Calculated properties

We ran DFT-r2SCAN on CrN₆Ta₂W₃ (space group C2/m, No. 12) and found that its mean distance from W to its 6 nearest neighbours is 2.195 Å.
We ran DFT-r2SCAN on O₈Ti₃W (space group P2, No. 3) and found that its mean distance from W to its 6 nearest neighbours is 1.980 Å and its mean distance from Ti to its 6 nearest neighbours is 1.993 Å.